| crystal | space group | case | method | remark | result |
|---|---|---|---|---|---|
| Sc3RhNi2 | P4/mmm, tetragonal | (110) surface plane, 6.6 Å thick film | BEEF-vdW | - | DOS within ~0.2 eV of EF 0.722 states/eV per atom |
| Al2AsSb | Amm2, orthorhombic | (010) surface plane, 8.1 Å thick film | r2SCAN | doubtful: it includes the strain energy of another functional's geometry | E_surf 0.42 J m-2 |